| Formula | Symmetry | System | Functional | Remark | Result |
|---|---|---|---|---|---|
| tetragonal Fe₂Si₃ | P4̄c2, no. 116 | +1.5% uniaxial deformation along [100] | GGA-PBEsol | - | energy relative to the unstrained cell 1.212 meV/atom; uniaxial stress, positive in tension 2.242 GPa |
| InSe (indium(II) selenide) | - | two-dimensional crystal, in-plane strain: -1%, biaxial | GGA-PBE | - | energy relative to the unstrained cell 1.499 meV/atom; mean in-plane stress, positive in tension -0.656 N/m |
| MgS | P63mc | -1.5% uniaxial strain along [1-100], other dimensions held | PBEsol+D3 | - | energy relative to the unstrained cell 1.382 meV/atom; uniaxial stress, positive in tension -1.325 GPa |
| cubic WO₃ (tungstia) | Pm3̄m, no. 221 | -2% equibiaxial strain in (110) | GGA-PBE | - | energy relative to the unstrained cell 16.43 meV/atom; mean in-plane stress, positive in tension -9.341 GPa |
| alpha-quartz silicon(IV) oxide | - | -1.5% biaxial strain parallel to (0001), zero out-of-plane strain | Vashishta (force field) | - | energy relative to the unstrained cell 1.614 meV/atom; mean in-plane stress, positive in tension -1.419 GPa |
| NiAs-type TiSb | P63/mmc | +1% uniaxial strain along [0001] | PET-OMat-S (machine-learned potential) | - | energy relative to the unstrained cell 0.437 meV/atom; uniaxial stress, positive in tension 0.684 GPa |
| CrGeTe₃ (chromium germanium tritelluride) | - | two-dimensional crystal, in-plane strain: -1.2%, biaxial | MACE-MPA-0 (machine-learned potential) | - | energy relative to the unstrained cell 2.587 meV/atom; mean in-plane stress, positive in tension -0.851 N/m |
| monoclinic HfVO₄ | Pc, no. 7 | -2% equibiaxial strain in (001) | PET-OMat-S (machine-learned potential) | - | energy relative to the unstrained cell 9.701 meV/atom; mean in-plane stress, positive in tension -7.232 GPa |
| HfTiO4 | I-4m2 | -2.4% biaxial strain in the (001) plane | revPBE | - | energy relative to the unstrained cell 12.61 meV/atom; mean in-plane stress, positive in tension -6.164 GPa |
| monoclinic CuGaW₂O₈ | P2, no. 3 | -1.5% equibiaxial strain in (001) | PET-MAD-S 1.6+D3(BJ) (machine-learned potential) | - | energy relative to the unstrained cell 3.723 meV/atom; mean in-plane stress, positive in tension -3.895 GPa |
| SnSiGe2 | P-4m2 | -1% uniaxial strain along [100] | GGA-PBE | - | energy relative to the unstrained cell 0.781 meV/atom; uniaxial stress, positive in tension -0.988 GPa |
| tetragonal Sr₂ZrTiO₆ | I4/m, no. 87 | +1.5% biaxial strain parallel to (100), zero out-of-plane strain | GGA-PBEsol | doubtful | energy relative to the unstrained cell 6.741 meV/atom |
| InGaSe₂ | - | two-dimensional crystal, in-plane strain: +2.4%, biaxial | PET-OMat-S (machine-learned potential) | - | energy relative to the unstrained cell 8.314 meV/atom; mean in-plane stress, positive in tension 1.554 N/m |
| orthorhombic MnPtNi₂ | Pmmm, no. 47 | -0.5% uniaxial deformation along [001] | PET-OMat-S (machine-learned potential) | - | energy relative to the unstrained cell 0.203 meV/atom; uniaxial stress, positive in tension -1.026 GPa |
| willemite-II trisilicon tetranitride | - | -1% equibiaxial strain in (111) | SCAN | - | energy relative to the unstrained cell 4.262 meV/atom; mean in-plane stress, positive in tension -6.781 GPa |
| monoclinic Pt₄Ni₄GeSi₇ | Pm, no. 6 | -1.2% equibiaxial strain in (001) | SevenNet-0 (machine-learned potential) | - | energy relative to the unstrained cell 2.397 meV/atom; mean in-plane stress, positive in tension -2.329 GPa |
| monoclinic ZrTi₃O₈ | P2/m, no. 10 | -3% equibiaxial strain in (010) | rigid-ion Morse (force field) | - | energy relative to the unstrained cell 28.84 meV/atom; mean in-plane stress, positive in tension -14.52 GPa |
| tetragonal Nb₂Ru₃Co₃ | P4̄m2, no. 115 | [100] axis strained by +1%, remaining dimensions unchanged | PET-OMat-S (machine-learned potential) | - | energy relative to the unstrained cell 1.210 meV/atom; uniaxial stress, positive in tension 2.876 GPa |
| rhombohedral AgSbTi₂O₆ | R3, no. 146 | -1.5% equibiaxial strain in (0001) | MACE-MPA-0 (machine-learned potential) | doubtful: it relaxed to a cell whose proportions differ from the given one's by over 8% | energy relative to the unstrained cell 3.350 meV/atom; mean in-plane stress, positive in tension -2.413 GPa |
| rhombohedral CaZn₃O₄ | R3m, no. 160 | [112̄0] axis strained by -3.6%, remaining dimensions unchanged | rigid-ion Morse (force field) | - | energy relative to the unstrained cell -9.822 meV/atom; uniaxial stress, positive in tension 2.686 GPa |
| monoclinic NbMo₂CrN₄ | P2/m, no. 10 | +3% biaxial strain parallel to (100), zero out-of-plane strain | MACE-MPA-0 (machine-learned potential) | - | energy relative to the unstrained cell 42.10 meV/atom; mean in-plane stress, positive in tension 20.87 GPa |
| 51R-carborundum | - | +0.75% uniaxial deformation along [0001] | r²SCAN | - | energy relative to the unstrained cell 1.018 meV/atom; uniaxial stress, positive in tension 4.192 GPa |
| tetragonal Mg₂CdZnSe₄ | P4/mmm, no. 123 | -2.25% biaxial strain parallel to (110), zero out-of-plane strain | r²SCAN | - | energy relative to the unstrained cell 11.76 meV/atom; mean in-plane stress, positive in tension -4.234 GPa |
| tetragonal Sr₂HfMnO₆ | P4/mmm, no. 123 | -3% uniaxial deformation along [001] | PET-OMat-S (machine-learned potential) | not the ground state | energy relative to the unstrained cell 11.56 meV/atom; uniaxial stress, positive in tension -9.845 GPa |